Calculated properties

Q: What does PBEsol give for a two-dimensional crystal of ordered GaTe₀.₅Se₀.₅ (-0.5% biaxial strain in its plane)?
A: The energy difference ΔE with respect to the unstrained lattice is 0.638 meV per atom and the mean in-plane stress (σxx + σyy)/2 (negative in compression) is -0.403 N/m.

Task: estimate the CHGNet 0.3.0+D3(BJ) (machine-learned potential) result for cadmium gallium tin oxide (CdGa₂SnO₆) in P3̄m1 (+2% biaxial strain in the (0001) plane, other dimensions held).
Answer: energy difference ΔE with respect to the unstrained lattice 8.849 meV per atom and mean in-plane stress σ∥ (positive = tensile) 5.816 GPa

Q: What does r2SCAN give for K2NaAlF6 in Fm-3m (+1% biaxial strain in the (111) plane)?
A: The energy difference ΔE with respect to the unstrained lattice is 0.837 meV per atom and the mean in-plane stress σ∥ (positive = tensile) is 1.005 GPa.

Q: What does non-SCC DFTB (tight binding) give for beta-quartz silicon(IV) oxide (+3% uniaxial strain along [1-100])?
A: The energy difference ΔE with respect to the unstrained lattice is 4.575 meV per atom and the uniaxial normal stress (compression negative) is 3.862 GPa.

Q: What does PBE give for GeSi3O8 in Immm (+1.5% biaxial strain in the (001) plane)?
A: The energy difference ΔE with respect to the unstrained lattice is 8.511 meV per atom and the mean in-plane stress σ∥ (positive = tensile) is 10.19 GPa.

Task: estimate the SevenNet-l3i5 (machine-learned potential) result for intermetallic Pd₃HgCd₃Sn in Pm (-1% biaxial strain in the (100) plane).
Answer: energy difference ΔE with respect to the unstrained lattice 1.235 meV per atom and mean in-plane stress σ∥ (positive = tensile) -1.050 GPa

Q: What does rigid-ion Morse (force field) give for rutile germanium(IV) oxide in P4₂/mnm (-2% biaxial strain in the (001) plane)?
A: The energy difference ΔE with respect to the unstrained lattice is 12.66 meV per atom and the mean in-plane stress σ∥ (positive = tensile) is -11.19 GPa.

Task: estimate the WC result for ordered Sc₀.₅In₀.₅N in R3̄m (+0.75% biaxial strain in the (0001) plane).
Answer: energy difference ΔE with respect to the unstrained lattice 1.781 meV per atom and mean in-plane stress σ∥ (positive = tensile) 3.253 GPa

Task: estimate the PBE result for monoclinic zirconium(IV) oxide (+2.25% biaxial strain in the (001) plane).
Answer: energy difference ΔE with respect to the unstrained lattice 12.93 meV per atom and mean in-plane stress σ∥ (positive = tensile) 7.678 GPa

Task: estimate the PET-OMAD-S (machine-learned potential) result for GeO₈TiZr₂ in Cm (+3% biaxial strain in the (100) plane, other dimensions held).
Answer: energy difference ΔE with respect to the unstrained lattice 21.77 meV per atom and mean in-plane stress σ∥ (positive = tensile) 8.210 GPa

Q: What does Stillinger-Weber (force field) give for Cd₂S₂SeZn in P3m1 (+1.5% biaxial strain in the (0001) plane)?
A: The energy difference ΔE with respect to the unstrained lattice is 4.735 meV per atom and the mean in-plane stress σ∥ (positive = tensile) is 2.069 GPa.

Q: What does SevenNet-0 (machine-learned potential) give for barium titanium niobium oxide (Ba₂TiNbO₆) in P4/mmm (-2% uniaxial strain along [100])?
A: The energy difference ΔE with respect to the unstrained lattice is 3.880 meV per atom and the uniaxial normal stress (compression negative) is -4.570 GPa.

Task: estimate the PBE result for a two-dimensional crystal of aluminium nitride (-1.6% biaxial strain in its plane).
Answer: energy difference ΔE with respect to the unstrained lattice 15.63 meV per atom and mean in-plane stress (σxx + σyy)/2 (negative in compression) -3.654 N/m

Task: estimate the SevenNet-l3i5 (machine-learned potential) result for intermetallic RhCo in P6̄m2 (+2.4% biaxial strain in the (10-10) plane, other dimensions held).
Answer: energy difference ΔE with respect to the unstrained lattice 17.02 meV per atom and mean in-plane stress σ∥ (positive = tensile) 8.300 GPa

Q: What does EAM (force field) give for intermetallic FePtPdNi in Pmmm (+1.5% biaxial strain in the (010) plane)?
A: The energy difference ΔE with respect to the unstrained lattice is 2.940 meV per atom and the mean in-plane stress σ∥ (positive = tensile) is 2.358 GPa.

Q: What does PET-OMat-S (machine-learned potential) give for zinc-blende BP in F-43m (+3% uniaxial strain along [111])?
A: The energy difference ΔE with respect to the unstrained lattice is 11.34 meV per atom and the uniaxial normal stress (compression negative) is 10.26 GPa.

Q: What does r2SCAN give for Cu₆S₅Se in Cm (-2.4% biaxial strain in the (010) plane) (remark: doubtful)?
A: The energy difference ΔE with respect to the unstrained lattice is 9.269 meV per atom.

Q: What does PET-OMat-S (machine-learned potential) give for strontium copper oxide (SrCu₂O₂) in I4₁/amd (+3% biaxial strain in the (001) plane)?
A: The energy difference ΔE with respect to the unstrained lattice is 6.900 meV per atom and the mean in-plane stress σ∥ (positive = tensile) is 2.282 GPa.

Q: What does PBE+D3(BJ) give for Al₃As₂Sb in Imm2 (+2% biaxial strain in the (001) plane)?
A: The energy difference ΔE with respect to the unstrained lattice is 5.755 meV per atom and the mean in-plane stress σ∥ (positive = tensile) is 1.827 GPa.

Task: estimate the MACE-MPA-0 (machine-learned potential) result for GeO₈SiSn₂ in Pm (+1% biaxial strain in the (001) plane).
Answer: energy difference ΔE with respect to the unstrained lattice 2.006 meV per atom and mean in-plane stress σ∥ (positive = tensile) 2.995 GPa

Task: estimate the GFN1-xTB (tight binding) result for Bi₃SbSe₃Te₃ in R3m (+3% shear strain between [11-20] and [1-100]).
Answer: energy difference ΔE with respect to the unstrained lattice 1.744 meV per atom and shear stress 0.666 GPa

Task: estimate the r2SCAN result for Ca₃GeS in Imma (-1.5% uniaxial strain along [010]).
Answer: energy difference ΔE with respect to the unstrained lattice 0.958 meV per atom and uniaxial normal stress (compression negative) -0.732 GPa

Q: What does r2SCAN+D4 give for Ga₃InS₂Se₂ in P3m1 (+3% uniaxial strain along [1-100], other dimensions held)?
A: The energy difference ΔE with respect to the unstrained lattice is 6.499 meV per atom and the uniaxial normal stress (compression negative) is 2.775 GPa.

Q: What does PET-OMat-S (machine-learned potential) give for ZnAl2Se4 in I-4 (-2% uniaxial strain along [001])?
A: The energy difference ΔE with respect to the unstrained lattice is 1.295 meV per atom and the uniaxial normal stress (compression negative) is -0.811 GPa.

Q: What does PET-MAD-S 1.6 (machine-learned potential) give for GeO₈Si₂Sn in C2 (+1.5% biaxial strain in the (001) plane)?
A: The energy difference ΔE with respect to the unstrained lattice is 0.793 meV per atom and the mean in-plane stress σ∥ (positive = tensile) is 0.567 GPa.

Task: estimate the PBEsol result for BNT in R3 (+1.6% uniaxial strain along [0001]).
Answer: energy difference ΔE with respect to the unstrained lattice 1.436 meV per atom and uniaxial normal stress (compression negative) 2.419 GPa

Q: What does PBEsol give for ditantalum pentoxide in Pmmn (-1% biaxial strain in the (100) plane)?
A: The energy difference ΔE with respect to the unstrained lattice is 4.478 meV per atom and the mean in-plane stress σ∥ (positive = tensile) is -5.040 GPa.

Q: What does PET-OMat-S (machine-learned potential) give for In3GaP4 in Cm (+1.5% biaxial strain in the (001) plane)?
A: The energy difference ΔE with respect to the unstrained lattice is 3.904 meV per atom and the mean in-plane stress σ∥ (positive = tensile) is 1.631 GPa.

Task: estimate the PBE result for cubic perovskite Cl₃CsHg (+1.5% uniaxial strain along [110], other dimensions held).
Answer: energy difference ΔE with respect to the unstrained lattice 0.821 meV per atom and uniaxial normal stress (compression negative) 0.571 GPa

Task: estimate the BLYP result for ZrTiO4 in P2/c (+2% biaxial strain in the (010) plane, other dimensions held) (remark: doubtful: it includes the strain energy of another functional's geometry).
Answer: energy difference ΔE with respect to the unstrained lattice -21.32 meV per atom

Task: estimate the PET-OMat-S (machine-learned potential) result for EuZnSiSe4 in Ama2 (+1% biaxial strain in the (010) plane).
Answer: energy difference ΔE with respect to the unstrained lattice 0.997 meV per atom and mean in-plane stress σ∥ (positive = tensile) 0.550 GPa

Q: What does GFN1-xTB (tight binding) give for boron nitride in P6̄m2 (+0.8% biaxial strain in the (0001) plane)?
A: The energy difference ΔE with respect to the unstrained lattice is 3.887 meV per atom and the mean in-plane stress σ∥ (positive = tensile) is 8.245 GPa.